Within HSE06 on r2SCAN geometries, an H atom (neighbours Zn at 1.65 Å (which has 3 O), Zn at 1.79 Å (4 O); nearest O at 2.67 and 2.68 Å) at interstitial H (charge -1; as H on metal; nearest metals Zn at 1.6 Å, Zn at 1.8 Å, Ga at 2.8 Å, Zn at 2.9 Å and Zn at 2.9 Å) in amorphous gallium zinc oxide with an atomic Ga:Zn ratio of 1:1 (remark: such values missed their lab check, which had only other elements; a learned potential made the glass; usually not the lowest form at this charge) is found to have a C_Q(²H) of 0.066 MHz and a quadrupole asymmetry parameter η of 0.22. An H atom (neighbours Ga at 1.67 Å (which has 4 O), In at 1.88 Å (4 O); nearest O at 2.36 and 2.43 Å) at interstitial H (charge -1; as H on metal; nearest metals Ga at 1.7 Å, In at 1.9 Å, Ga at 2.8 Å, Ga at 3.0 Å and Ga at 3.0 Å) in amorphous In-Ga-Zn oxide (In:Ga:Zn = 2:3:1) was studied in LAK on r2SCAN geometries (remark: such values missed their lab check, which had only other elements; a learned potential made the glass; usually not the lowest form at this charge), where its C_Q(²H) equals 0.072 MHz and its quadrupole asymmetry parameter η equals 0.33. An H atom (neighbours Zn at 1.64 Å (which has 3 O), Zn at 1.75 Å (3 O); nearest O at 2.58 and 2.74 Å) at interstitial H (charge -1; as H on metal; nearest metals Zn at 1.6 Å, Zn at 1.8 Å, Zn at 2.9 Å, In at 2.9 Å and In at 3.1 Å) in amorphous In-Zn oxide (In:Zn = 2:1) was studied in LAK on r2SCAN geometries (remark: such values missed their lab check, which had only other elements; a learned potential made the glass; usually not the lowest form at this charge), where its C_Q(²H) equals 0.066 MHz and its quadrupole asymmetry parameter η equals 0.27. Within LAK on r2SCAN geometries, an H atom (neighbours Ga at 1.78 Å (which has 4 O), Ga at 1.78 Å (4 O); nearest O at 2.57 and 2.58 Å) at an O vacancy holding one H (charge +1; as H on metal; the missing O was bonded to 3 Ga; nearest metals Ga at 1.8 Å, Ga at 2.2 Å, Ga at 2.3 Å, Ga at 3.1 Å and Ga at 3.6 Å) in Ga2O3 in the amorphous phase (remark: such values missed their lab check, which had only other elements; a learned potential made the glass) is found to have a C_Q(²H) of 0.068 MHz and a quadrupole asymmetry parameter η of 0.18. An H atom (of a hydroxyl; nearest O at 1.039 and 1.48 Å; its O has Zn at 2.06 Å (which has 4 O), In at 2.08 Å (5 O), Zn at 2.26 Å (5 O)) at an O vacancy holding two H (charge +2; as one H on metal and a hydroxyl; the missing O was bonded to 3 In and 1 Zn; nearest metals In at 2.0 Å, Zn at 2.3 Å, In at 2.4 Å, In at 2.8 Å and Zn at 2.8 Å) in amorphous multicomponent oxide with In, Ga and Zn cations in a mole ratio of 2:1:3 was studied in LAK on r2SCAN geometries (remark: such values missed their lab check, which had only other elements; a learned potential made the glass), where its C_Q(²H) equals 0.114 MHz and its quadrupole asymmetry parameter η equals 0.14. An H atom (neighbours Zn at 1.70 Å (which has 3 O), In at 2.01 Å (5 O); nearest O at 2.73 and 2.80 Å) at an O vacancy holding two H (charge +2; as one H on metal and a hydroxyl; the missing O was bonded to 2 In and 2 Zn; nearest metals Zn at 1.9 Å, In at 2.1 Å, Zn at 2.6 Å, In at 3.0 Å and In at 3.6 Å) in amorphous indium zinc oxide with an atomic In:Zn ratio of 1:1 was studied in HSE06 on r2SCAN geometries (remark: such values missed their lab check, which had only other elements; a learned potential made the glass), where its C_Q(²H) equals 0.052 MHz and its quadrupole asymmetry parameter η equals 0.29. An H atom (neighbours In at 1.78 Å (which has 4 O); nearest O at 2.85 and 2.88 Å) at an O vacancy holding one H (charge -1; as H on metal; the missing O was bonded to 2 In and 2 Ga; nearest metals Ga at 2.3 Å, In at 2.3 Å, Ga at 2.5 Å, In at 2.7 Å and Ga at 2.8 Å) in amorphous indium gallium oxide with an atomic In:Ga ratio of 1:1 was studied in LAK on r2SCAN geometries (remark: such values missed their lab check, which had only other elements; a learned potential made the glass; it may ionize in a larger cell; metals trap two of the electrons, and in HSE06 such forms are almost never as stable as charge +1), where its C_Q(²H) equals 0.056 MHz and its quadrupole asymmetry parameter η equals 0.06. An H atom (of a hydroxyl; nearest O at 0.968 and 2.57 Å; its O has Zn at 2.02 Å (which has 4 O), In at 2.31 Å (6 O), In at 2.33 Å (6 O)) at an O vacancy holding two H (charge +2; as one H on metal and a hydroxyl; the missing O was bonded to 2 Ga and 1 Zn; nearest metals Ga at 1.8 Å, Zn at 1.9 Å, Ga at 2.8 Å, Ga at 3.2 Å and In at 3.5 Å) in amorphous multicomponent oxide with In, Ga and Zn cations in a mole ratio of 10:1:1 was studied in HSE06 on r2SCAN geometries (remark: such values missed their lab check, which had only other elements; a learned potential made the glass), where its C_Q(²H) equals 0.298 MHz and its quadrupole asymmetry parameter η equals 0.02. An H atom (of a hydroxyl; nearest O at 1.028 and 1.52 Å; its O has Zn at 1.95 Å (which has 4 O), Zn at 1.97 Å (4 O), Zn at 2.03 Å (4 O)) at interstitial H (charge +1; as a hydroxyl; nearest metals Zn at 2.3 Å, Zn at 2.4 Å, Zn at 2.6 Å, Zn at 2.6 Å and Zn at 2.6 Å) in amorphous indium zinc oxide with an atomic In:Zn ratio of 1:2 was studied in r2SCAN (remark: such values missed their lab check, which had only other elements; a learned potential made the glass), where its C_Q(²H) equals 0.136 MHz and its quadrupole asymmetry parameter η equals 0.07.